Al at the (11-24)[1-100] symmetric tilt grain boundary in hcp Ru (substituting for Ru, 1.55 solute atoms per nm²) was studied in DFT (r2SCAN), where its shortest Al-Ru contact equals 2.37 angstrom, its Bader charge q_B of the Al impurity equals 2.01 e and its increase in normal expansion over the pure, solute-free grain boundary equals 0.00 angstrom.